First-principles data

DFT (LDA) predicts that a 2D slab of cadmium chloride has a directionally averaged hole effective mass (harmonic mean) of 0.964 m_0.
DFT-PBE predicts that CoZnO$_2$ (R-3m, #166) (initially R-3m) (remark: not the ground state) has a net spin moment of 0.75 μB per atom.